DFT results

We ran hybrid DFT (HSE06) on Ag3CuO2 (R-3m, no. 166) and found that its theoretical band gap is 1.3 eV.
When Rb2K3S3 (I4/m) is calculated with r2SCAN+rVV10 shifted to the HSE06 gap, the onset of direct absorption at 1 per μm is 4.12 eV, the theoretical onset above band gap is 1.43 eV, the onset of direct absorption at 10 per μm is 4.92 eV, the direct absorption at 589 nm is 0.00 per μm and the efficiency of an ideal solar cell 0.5 μm thick by direct absorption is 2.4 %.
We ran r2SCAN+rVV10 on C10H10O2S2 (C2/c) and found that its electrons per atom (filled shells, S 3p) is 3.7 and its band centre from the valence band top (filled shells, S 3p) is -3.45 eV.
We ran DFT (r2SCAN) on C3Hf2S3Ti4 (C2/c, no. 15) and found that its states at the Fermi level is 0.23 per eV per atom.
We ran r2SCAN+rVV10 on C12H16Br2N2Na2O7S2 (C2, no. 5) and found that its energy above hull is 292 meV/atom, its cohesive energy is 4.42 eV/atom and its density is 2.01 g/cm³.
When C3H7N3O3S (P21/c) is calculated with r2SCAN with spin–orbit coupling, the valence spin splitting is 0.00 meV, the valence spin splitting coefficient α is 0.00 eV Å, the conduction spin splitting is 0.00 meV and the conduction spin splitting coefficient α is 0.00 eV Å.
When Ga2RhV (Fm-3m, no. 225) is calculated with DFT (r2SCAN), the site moments (V) is 2.20 μB and the site moments (Rh) is 0.16 μB.
When Cl2NbS4Tl5 (Amm2, no. 38) is calculated with r2SCAN+rVV10, the electron density of states mass is 3.2 m_e, the effective density of conduction states at 300 K is 1.4e+20 per cm³, the distance to the next conduction band is 0.14 eV, the hole mass is 0.92 m_e, the hole density of states mass is 0.87 m_e and the effective density of valence states at 300 K is 2e+19 per cm³.
We ran DFT (r2SCAN) on AgIn5Ga4 (P4/mmm) and found that its absorption of a small sphere in water (400 to 700 nm) is 3.3 μm²/μm³ and its absorption of a small sphere in water (700 to 1350 nm) is 0.96 μm²/μm³.
We ran r2SCAN+rVV10 shifted to the HSE06 gap on H6HfLi2O6 (R-3, no. 148) and found that its refractive index at long wavelengths is 1.67, its electronic permittivity is 2.80, its refractive index at 589 nm is 1.69, its birefringence at long wavelengths is 0.025, its birefringence at 589 nm is 0.023 and its Abbe number is 61.
We ran DFT (r2SCAN) on AgY2Zn5 (Cmcm, no. 63) and found that its unscreened plasma energy of free electrons is 3.80 eV, its least unscreened plasma energy over polarisations is 2.58 eV, its lowest plasmon is 12.42 eV, its plasmonic quality −ε1/ε2 at 633 nm is 0.93, its sunlight absorbed by an opaque piece is 32 % and its daylight through a 10 nm film is 36 %.
When CuGeRhRu (F-43m, no. 216) is calculated with DFT (r2SCAN), the reflectance (450 nm) is 49 %, the reflectance (550 nm) is 50 %, the reflectance (633 nm) is 49 % and the reflectance (650 nm) is 50 %.
We ran DFT (r2SCAN) on Yb2P2O7 (C2/m) and found that its net magnetic moment is 0.0 μB/atom.
When Ag2CaF8Rh (P2/m, no. 10) is calculated with DFT (r2SCAN), the states at the Fermi level per eV per atom of its element (Ag 4d) is 0.61, the states at the Fermi level per eV per atom of its element (Ca 3d) is 0.007, the states at the Fermi level per eV per atom of its element (Rh 4d) is 1.16 and the states at the Fermi level per eV per atom of its element (F 2p) is 0.12.
We ran hybrid DFT (HSE06) on CaPbSe2 (P4/mmm, no. 123) and found that its theoretical least direct gap is 1.02 eV, its theoretical band gap with spin-orbit coupling is 0.23 eV and its theoretical least direct gap with spin-orbit coupling is 0.23 eV.
When CaLa2Te4 (Cmcm) is calculated with r2SCAN+rVV10, the mean Bader charge (Ca) is 1.52 e, the mean Bader charge (La) is 1.74 e and the mean Bader charge (Te) is -1.25 e.